Simulation summary

Calculations on monoclinic In₂Ge₂O₇ with r²SCAN yield a ΔH_f of -1.84 eV per atom.
With r2SCAN+D4, we obtain for merenskyite (PdTe₂) a ΔH_f of -0.35 eV per atom. Experiment gives it a formation enthalpy of -75.75 kJ/mol, or -0.2617 eV/atom (298.15 K, solution calorimetry).
Calculations on Hf₁₅Ti₇WMoO₄₈ in Cmm2 with r2SCANh yield a ΔH_f of -3.50 eV per atom.
With r2SCAN+rVV10, we obtain for MgHfTe₃ in R-3 a ΔH_f of -0.92 eV per atom.
With r²SCAN, we obtain for Mn₃CoAs₃ in Pnma a ΔH_f of -0.30 eV per atom.
Calculations on Ba₃HfSn₂O₉ in P4/mmm with r²SCAN yield a ΔH_f of -2.87 eV per atom.
With r²SCAN, we obtain for ZnV₂O₆ in Cmce a ΔH_f of -2.32 eV per atom.
With HSE06, we obtain for TiAs2O7 in C2 a ΔH_f of -1.80 eV per atom.
Calculations on FeB2 in Pnma with r²SCAN yield a ΔH_f of 0.03 eV per atom.
With r²SCAN, we obtain for SrNi₇In₆ in Ibam (no spin) a ΔH_f of -0.20 eV per atom.
Calculations on LaAgTe2 in P21/c with r2SCAN+rVV10 yield a ΔH_f of -1.23 eV per atom.
Calculations on Sc3CoC4 in Immm with r²SCAN yield a ΔH_f of -0.54 eV per atom.
Calculations on BaLaGaTaN₃ in Cmcm with r²SCAN yield a ΔH_f of -1.33 eV per atom.
Calculations on La₂Tl₅Sn₃ in Cmmm with r²SCAN yield a ΔH_f of -0.38 eV per atom.
With r²SCAN, we obtain for vacancy-ordered double perovskite Cs₂TeCl₆ a ΔH_f of -1.53 eV per atom.
With r2SCAN+rVV10, we obtain for Hg3Cd8TcTe8Se4 in Cm a ΔH_f of -0.36 eV per atom.
Calculations on Hf₂GeSiO₈ in I-4 with r²SCAN yield a ΔH_f of -3.10 eV per atom.
With r²SCAN, we obtain for Tl₂Mg₁₂Cd₄InAlSe₁₈ in Pm a ΔH_f of -1.14 eV per atom.
Calculations on Ag11Hg6Ge6SbS24 in P1 with r2SCANh yield a ΔH_f of -0.29 eV per atom.
Calculations on Ge₄TeSe₃ in R3m with r2SCAN+rVV10 yield a ΔH_f of -0.13 eV per atom.
With r²SCAN, we obtain for Hf3PtSb7 in Pnma a ΔH_f of -0.49 eV per atom.
With r2SCAN+rVV10, we obtain for WZn₃As₄ in I-42m a ΔH_f of 0.04 eV per atom.
Calculations on BaLaGaTiO6 in P21/m with r²SCAN yield a ΔH_f of -3.19 eV per atom.
Calculations on FeAs2 in Pnnm with r2SCAN+rVV10 yield a ΔH_f of -0.18 eV per atom. Measurements on FeAs2 (Pnnm) find a formation enthalpy of -44 kJ/mol, or -0.152 eV/atom (orthorhombic).
With r²SCAN, we obtain for RbHfZr₂TaN₅ in R3m a ΔH_f of -1.52 eV per atom.
Calculations on Gd16Bi2O27 in C2/m with r²SCAN yield a ΔH_f of -3.43 eV per atom.
Calculations on Ti₄Re₃Pd in P4/mmm with r²SCAN yield a ΔH_f of -0.54 eV per atom.
With r2SCAN+rVV10, we obtain for LiGdGe₃₀Te₂₄Se₈ in Cm a ΔH_f of -0.17 eV per atom.
With r2SCAN+rVV10, we obtain for V2O5·3H2O in C2 a ΔH_f of -1.65 eV per atom.
Calculations on Mg₂Sc₂Te₅ in P6₃/mmc with r²SCAN yield a ΔH_f of -1.22 eV per atom.
Calculations on Lu₂Ni₁₇ in P6₃/mmc with r²SCAN yield a ΔH_f of -0.18 eV per atom.
With r²SCAN, we obtain for BaGe in P2₁2₁2₁ a ΔH_f of -0.67 eV per atom.